Simulation summary

Formula, Space group, Case, Method, Result
AgAuAl2O4, P-6m2, -, r2SCAN, volume 11.1 Å3/atom
In3Se2S2, C2/m, "(001) facet, slab thickness = 13.3 Å", r2SCAN+SOC, work function φ 4.62 eV